GdGaO3(100) covered by MgS(100)
functional: r²SCAN+rVV10
work of separation: 0.854 J/m²
shortest distance across: 2.08 Å
interface dipole: 0.234 eV

monolayer PbO stacked on monolayer TiNBr
functional: r²SCAN+rVV10 with HSE06 band edges
remark: unreliable, as it has next to no gap
electron barrier from the lower sheet into the upper: 2.64 eV

NaAlF4(010) covered by Er(10-11)
functional: r²SCAN+rVV10
remark: this method failed a lab check: work of separation
work of separation: 0.356 J/m²

Ti2AlN(0001) on a KO(111) substrate
functional: r²SCAN+rVV10 with HSE06 band edges
remark: this method failed a lab check: a barrier's change between two metals on one substrate
electron barrier: 3.29 eV
hole barrier: 0.950 eV

Te2O5(001) covered by HfC(100)
functional: r²SCAN+rVV10
remark: this method failed a lab check: work of separation
work of separation: 1.26 J/m²

BaSnO3(100) covered by Ba3MgNb2O9(01-11)
functional: r²SCAN+rVV10
work of separation: 2.96 J/m²
shortest distance across: 2.01 Å
interface dipole: -2.13 eV

cubic KAuGa [P2_13]
functional: r²SCAN
density: 5.98 g/cm³
energy above competing phases: 3 meV/atom
cohesive energy: 2.72 eV/atom
states at Fermi level: 0.33 per eV per atom

GaP(110) covered by InSb(110)
functional: r²SCAN+rVV10
work of separation: 0.868 J/m²
shortest distance across: 2.51 Å
interface dipole: -0.620 eV

AlAs0.6875Sb0.3125/In0.6875Al0.3125As on InP(110)
functional: HSE06 + SOC
electron barrier from the first layer into the second: -0.544 eV
hole barrier from the first layer into the second: -0.0186 eV
calculated first layer's gap: 1.59 eV
calculated second layer's gap: 1.02 eV

film of Ni3Pt on amorphous HfSiO4
functional: r²SCAN with HSE06 band edges
remark: a learned potential made the glass; doubtful
hole barrier: 4.05 eV

BaZnF4(010) covered by ScAlN2(010) [wurtzite (10-10)]
functional: r²SCAN+rVV10
work of separation: 0.955 J/m²
shortest distance across: 2.13 Å
interface dipole: 0.257 eV

MoTe2 on WTe2
functional: r²SCAN+rVV10 with HSE06 band edges
remark: this method failed a lab check: barrier for holes
hole barrier from the lower sheet into the upper: 0.319 eV